DFT results

PBEsol predicts that a (100)-oriented surface of orthorhombic Cs2S3 (Cmc21) (7.6 Å thin film) has a surface energy of 0.18 J m-2.

SevenNet-l3i5 (machine-learned potential) predicts that O substituting for N (site 2 of 2) in beta-Si3N4 (P63/m) (1 in 16) has a substitution energy of -1.05 eV.

PBE0@PBE predicts that the (10-10) surface of Rb2LiRhCl6 (P-3m1) (6.0 Å film) has a calculated bandgap energy of 4.16 eV.

PBEsol gives a (100)-oriented surface of orthorhombic PtPdGeSi (Pmn21) (3.6 Å thin film) an average nearest-neighbor distance of 2.412 Å, a vertical distance between the film's topmost and bottommost nuclei of 2.883 Å and a minimum distance between any two atoms of 2.370 Å.

PBEsol predicts that Si substituting for Ga (next to 3 As and 1 Sb) in Ga2AsSb (R3m) (6.25% Si) has an electronic density of states near the Fermi level (within about 0.4 eV) of 0.107 states/eV per atom.

LDA gives monoclinic ordered Hf0.25Zr0.5Ti0.25Si0.75Ge0.25 (Pm) (remark: doubtful: it includes the strain energy of another functional's geometry) a ΔHf of -0.88 eV atom⁻¹.

SevenNet-0 (machine-learned potential) predicts that monoclinic ordered Sc0.6Ga0.4N (C2/m) has a bulk modulus of 208 GPa.

PBEsol gives the (11-20) surface of TiTaC2 (R-3m) (6.2 Å film) a surface energy of 3.89 J m-2.

PET-OMat-S+D3(BJ) (machine-learned potential) predicts that monoclinic ordered BiSbS1.5Te1.5 (Cm) has a lowest optical phonon frequency at Γ (imaginary shown as negative) of 37.30 cm⁻¹.

AM05 gives a (100)-oriented surface of orthorhombic TiVO4 (Cmmm) (6.5 Å thin film) an electronic density of states near the Fermi level (within about 0.2 eV) of 0.240 states/eV per atom, a spin polarisation in the vicinity of the Fermi level of 94.97 % and a largest on-site spin moment of 0.954 μB.

HSE06 gives As_Te in rhombohedral ordered PbS0.5Te0.5 (R-3m) (with 14.3% arsenic) a calculated largest energy gap near the Fermi level of 0.700 eV, a calculated ε(lowest unoccupied) − ε(highest occupied) of 0.000 eV and a largest on-site spin moment of 0.066 μB.

PBEsol predicts that the (10-10) surface of RhPt (R-3m) (4.7 Å film) has a surface energy of 2.33 J m-2.

PBE gives a (10-10)-oriented surface of trigonal FeCo2Si6 (P-3m1) (13.0 Å thin film) (remark: doubtful: it includes the strain energy of another functional's geometry) a surface energy of 1.87 J m-2.

PBE gives ZrRe2 (P63/mmc) an a-axis lattice constant of 5.292 Å and a c lattice constant of 8.671 Å. In experiments on it, a = 5.267, c = 8.632 Å (MgZn2 type (C14)).

MACE-MPA-0 (machine-learned potential) gives Si_As in orthorhombic B3As2Sb (Imm2) (1 out of 10) a substitution energy of 0.48 eV.

PBE gives Vac_P[0] in trigonal Pd3P2S8 (P-3m1) (cell size N_atoms = 26) (remark: doubtful: the moment doesn't fit the electron count, so bands are partly filled on this k-mesh) a total spin moment per cell of 0.863 μB and a largest on-site spin moment of 0.202 μB.